With GW (G₀W₀@r²SCAN), we obtain for TlClO3 in R3m (start: r²SCAN) a computed E_gap of 7.01 eV.
Calculations on AgTaOCl4 in C2/m with r²SCAN+rVV10 yield a computed E_gap of 2.28 eV.
With DD-r²SCANH with spin-orbit coupling, we obtain for PbLa2S4 in Cc a computed E_gap of 2.43 eV.
Calculations on La4GeI5 in C2/m with r²SCAN+rVV10 yield a computed E_gap of 0.00 eV.
With vdW-DF-cx, we obtain for ordered Hg0.5Cd0.5I2 in P-4m2 a computed E_gap of 1.42 eV.
Calculations on KLi6I7 in Cmc21 with r²SCAN+rVV10 yield a computed E_gap of 4.60 eV.
With HSE06, we obtain for DyB3O6 in C2 (remark: 4f levels left out) a computed E_gap of 6.73 eV.
Calculations on TlSeH in P4/nmm with G0W0 with spin-orbit coupling yield a computed E_gap of 1.75 eV.